Computed values

rev-vdW-DF2 run on trigonal HfPtSe₄ (P3̄m1, trigonal), neutral vacant Pt site, 24-atom cell, chemical potentials of the pure elements finished: formation enthalpy = 3.14 eV
PET-OMat-S (machine-learned potential) run on monoclinic CaSb₂ (P2₁/m, monoclinic), neutral vacant Ca site, 24-site supercell, μ_Sb at the Sb-rich limit finished: formation enthalpy = 0.51 eV
PBEsol run on MgCu2-type Zn₂Zr, neutral antisite Zn on the Zr sublattice, 24-site supercell, μ_Zr at the Zr-rich limit finished: formation enthalpy = 1.10 eV
AM05 run on trigonal CGeSiSn (P3m1, trigonal), neutral antisite Ge on the Sn sublattice, 36-atom cell, chemical potentials of the pure elements (remark: doubtful: it includes the strain energy of another functional's geometry) finished: formation enthalpy = 0.26 eV
PBE run on tetragonal SeY (I4/mmm, tetragonal), neutral Y self-interstitial, (001) biaxial strain ε = -2%, 32-atom cell, Y-rich limit (remark: doubtful: it includes the strain energy of another functional's geometry) finished: formation enthalpy = 7.29 eV
PBE run on corundum-type O₃V₂, neutral vanadium self-interstitial, 40-site supercell, μ_V at the V-rich limit finished: formation enthalpy = 0.79 eV
PBE run on monoclinic Al₃Ti (C2/m, monoclinic), neutral vacant Ti site, 24-site supercell, μ_Ti at the Ti-rich limit (remark: doubtful: it includes the strain energy of another functional's geometry) finished: formation enthalpy = 2.02 eV
PBE+D4 run on 2H-SeZn, neutral Zn self-interstitial, 36-site supercell, μ_Se at the Se-rich limit (remark: doubtful: it includes the strain energy of another functional's geometry) finished: formation enthalpy = 3.51 eV
PBEsol run on rhombohedral Ge₃N₈Si₃ (R3, rhombohedral), neutral vacant Ge site, 28-atom cell, chemical potentials of the pure elements finished: formation enthalpy = 8.50 eV
PBE run on Ti2AlC MAX phase (P63/mmc), neutral Al-on-Ti antisite, 32-atom cell, from the pure elements finished: formation enthalpy = 1.81 eV
PBE run on cubic C₄SiSn₃ (P4̄3m, cubic), neutral O interstitial defect, 32-atom cell, chemical potentials of the pure elements finished: formation enthalpy = -0.70 eV
PET-MAD-S 1.6 (machine-learned potential) run on hexagonal MoS₄Ta (P6̄m2, hexagonal), neutral vacant Mo site, 24-atom cell, chemical potentials of the pure elements (remark: doubtful: it includes the strain energy of another functional's geometry) finished: formation enthalpy = 6.49 eV
WC run on Sc4AlInN6 (Cmmm), neutral Al-on-Sc antisite (site 1 of 2), 24-atom cell, from the pure elements (remark: doubtful: it includes the strain energy of another functional's geometry) finished: formation enthalpy = 2.12 eV
RPBE+D3 run on SnGe (Pmma), neutral Sn-on-Ge antisite, 32-atom cell, Ge-rich (remark: doubtful: it includes the strain energy of another functional's geometry) finished: formation enthalpy = -0.05 eV
PW91 run on SSeZr, neutral vacant S site (site 2 of 3) in a sheet, 24-atom cell, chemical potentials of the pure elements (remark: doubtful: it includes the strain energy of another functional's geometry) finished: formation enthalpy = 3.03 eV
PET-OMat-S (machine-learned potential) run on triclinic Cd₄Hg₂S₅Te (P1, triclinic), neutral vacant Cd site (site 1 of 4), 24-atom cell, chemical potentials of the pure elements finished: formation enthalpy = 3.36 eV
PET-OMAD-S (machine-learned potential) run on triclinic CsSb₂Se₄ (P1̄, triclinic), neutral antisite Se on the Sb sublattice (3-fold site), 28-atom cell, chemical potentials of the pure elements finished: formation enthalpy = 1.29 eV
LDA run on tetragonal Al₄CuTi (I4̄m2, tetragonal), neutral vacant Ti site, 24-atom cell, chemical potentials of the pure elements finished: formation enthalpy = 1.76 eV
PET-MAD-S 1.6 (machine-learned potential) run on rhombohedral AlAsInSb (R3m, rhombohedral), neutral antisite In on the Al sublattice, 28-atom cell, chemical potentials of the pure elements finished: formation enthalpy = 0.06 eV
PBE run on trigonal AlAs₃Ga₂ (P3m1, trigonal), neutral vacant As site (next to 1 Al and 3 Ga), 24-atom cell, chemical potentials of the pure elements finished: formation enthalpy = 2.98 eV
PBE run on calcite-type CCoO₃, neutral vacant O site, 40-atom cell, chemical potentials of the pure elements finished: formation enthalpy = 4.39 eV
r2SCAN+D3(BJ) run on half-Heusler BiLaPt (F4̄3m, cubic), neutral B interstitial defect, 24-atom cell, chemical potentials of the pure elements (remark: doubtful: it includes the strain energy of another functional's geometry) finished: formation enthalpy = 3.37 eV
PBEsol run on rhombohedral C₂HfZr (R3̄m, rhombohedral), neutral vacant C site (next to 6 Zr), 32-atom cell, chemical potentials of the pure elements finished: formation enthalpy = 1.32 eV
PBE+D3 run on cubic BiHg₂Li (Fm3̄m, cubic), neutral antisite Li on the Hg sublattice, 32-atom cell, chemical potentials of the pure elements (remark: doubtful: it includes the strain energy of another functional's geometry) finished: formation enthalpy = -0.49 eV
r2SCAN+SOC run on trigonal C₃Ta₂Zr (P3̄m1, trigonal), neutral vacant Ta site, 24-atom cell, chemical potentials of the pure elements (remark: doubtful: it includes the strain energy of another functional's geometry) finished: formation enthalpy = 5.58 eV
LDA run on rhombohedral AsGaInSb (R3m, rhombohedral), neutral antisite As on the Sb sublattice, 28-atom cell, chemical potentials of the pure elements (remark: doubtful: it includes the strain energy of another functional's geometry) finished: formation enthalpy = -0.18 eV
MACE-MPA-0 (machine-learned potential) run on cubic AuGeLi₂ (F4̄3m, cubic), neutral vacant Li site (next to 4 Au and 4 Li), 32-atom cell, chemical potentials of the pure elements finished: formation enthalpy = 1.01 eV
r²SCAN run on rhombohedral Ga₃InO₆ (R3, rhombohedral), neutral vacant O site (site 2 of 2), 40-atom cell, chemical potentials of the pure elements finished: formation enthalpy = 4.43 eV
PBEsol run on orthorhombic LaN₄Y₃ (Cmmm, orthorhombic), neutral vacant N site (next to 1 La and 5 Y), 32-atom cell, chemical potentials of the pure elements finished: formation enthalpy = 3.02 eV
r2SCAN+SOC run on trigonal HfMoN₂ (P3m1, trigonal), neutral vacant N site, 36-atom cell, chemical potentials of the pure elements (remark: doubtful: it includes the strain energy of another functional's geometry) finished: formation enthalpy = 0.85 eV
LDA run on hexagonal HfN₂Ti (P6̄m2, hexagonal), neutral B interstitial defect, 36-atom cell, chemical potentials of the pure elements (remark: doubtful: it includes the strain energy of another functional's geometry) finished: formation enthalpy = 4.20 eV
MACE-MPA-0+D3(BJ) (machine-learned potential) run on Li2Sb2Se3S (P1), neutral N interstitial, 32-atom cell, from the pure elements finished: formation enthalpy = 1.67 eV